DFT results

[PBEsol] Ta5MoMn2Ga4C4 (Cm), distant dopant pair: closest separation of the Mo atom pair = 5.285 Å
[r2SCAN] Ta5MoIr6 (Amm2), distant dopant pair: closest separation of the Mo atom pair = 4.465 Å